hexagonal Au5Al6O12 (P-62m), (11-20) surface by r2SCAN -> surface energy 1.06 J/m²
cubic perovskite SrTaO3 (Pm-3m) by r²SCAN+rVV10 -> density 8.08 g/cm³, energy above competing phases 69 meV/atom, cohesive energy 6.95 eV/atom, states at Fermi level 0.22 per eV per atom
CsSbH2 (Amm2) by r²SCAN+rVV10 -> net magnetic moment 0.00 μB per atom
tetragonal LiGaO2 (I4_1/amd) by r2SCAN -> formation energy -2.14 eV per atom
LaNiIn4 (Cmcm) by r2SCAN -> bulk modulus 72 GPa
ThCoSi3 (I4mm) by r2SCAN -> formation energy -0.64 eV per atom
trigonal BaLa2O2N (P-3m1), (01-12) surface by r²SCAN+rVV10 -> work function 2.40 eV
cubic Cu3TaSe2S2 (F-43m) by r2SCAN -> density 5.68 g/cm³, energy above competing phases 2 meV/atom, cohesive energy 4.47 eV/atom
beta-Be3N2 by r²SCAN+rVV10 -> formation energy -1.23 eV per atom [experiment: formation enthalpy -571.1 kJ/mol (hexagonal, 298.15 K)]
rhombohedral InBS3 (R-3) by r²SCAN+rVV10 -> net magnetic moment 0.00 μB per atom
Cu16Zn8Sn7AsPTe7Se24 (Cm) by HSEsol -> calculated band gap 0.40 eV
orthorhombic CdIn2Zr2S8 (Imm2), (110) surface by r²SCAN+rVV10 -> surface energy 0.43 J/m²
tetragonal FePt2Zn (I4/mmm) by HSE06 -> calculated band gap 0.00 eV
NdInO3 (Pnma) by r2SCAN -> electronic permittivity 4.40, lowest optical vibration at Γ 66 cm⁻¹, highest vibration at Γ, with the longitudinal shift 625 cm⁻¹
orthorhombic CrO(PO4) (Pnma) by r2SCAN -> bulk modulus 40 GPa
tetragonal ScMn2Co2Ni2Sb3 (I-4m2) by r2SCAN (remark: the magnetic order is undecided) -> largest atomic moment 3.77 μB, magnetisation 0.74 T, size of the spin polarisation at Fermi level 55 %, lead of parallel spins over the best other order 3 meV per magnetic atom
rhombohedral Sc7B2N5H2 (R3m) by r2SCAN -> volume 10.6 Å³ per atom
trigonal Tl2SnAs2O6 (P-3m1) by HSE06 -> calculated band gap 3.39 eV
orthorhombic HfCoP (Pnma) by r²SCAN+rVV10 -> formation energy -1.13 eV per atom
monoclinic Ta4Fe3CoSi4 (Pm) by r²SCAN+rVV10 -> density 11.02 g/cm³, energy above competing phases 13 meV/atom, cohesive energy 6.60 eV/atom, states at Fermi level 0.50 per eV per atom
trigonal Bi2Ni(TeO6)(SeO4)2 (P-31c) by r²SCAN+rVV10 -> bulk modulus 59 GPa
tetragonal ZnTa2O6 (P4_2/mnm) by NEVPT2 -> energy of Ni²⁺'s ³T2 band 0.94 eV, energy of Ni²⁺'s ³T1(F) band 1.61 eV, energy of Ni²⁺'s ³T1(P) band 3.25 eV
Sr2FeTiO6 (P4/mmm) by r²SCAN+U (remark: the crystal is unstable) -> energy to give off O2 0.91 eV per molecule
trigonal Ni48Ag13Ge18 (P-3) by r2SCAN (remark: the magnetic order is undecided) -> net magnetic moment 0.02 μB per atom
tetragonal SrCu2O2 (I4_1/amd) by HSE06 -> calculated band gap 3.12 eV [experiment: band gap 3.3 eV (tetragonal, direct)]
Ca3SnSe4 (Pm-3m) by r²SCAN+rVV10 -> volume 26.1 Å³ per atom
YAg2SnTe4 (R-3m), (01-18) surface, slab: large by BEEF-vdW, on RPBE's structures -> adsorption energy of H by BEEF-vdW 0.29 eV, adsorption energy of CO by BEEF-vdW -0.54 eV, adsorption energy of H less that of CO by BEEF-vdW 0.82 eV
SrThW4Si4C2 (P4/mmm) by r2SCAN -> shear modulus 115 GPa, Young's modulus 284 GPa
Si39C41 (C2), neutral Si vacancy, Si-rich by r2SCAN -> formation energy 4.76 eV
AcAl3 (P63/mmc) by r2SCAN -> volume 24.4 Å³ per atom
trigonal Dy3CdO2(BH4)2Br4F (P3) by r²SCAN+rVV10 -> volume 14.5 Å³ per atom
orthorhombic Zr8Ge3Si12P (Pmm2) by r2SCAN -> shear modulus 82 GPa, Young's modulus 203 GPa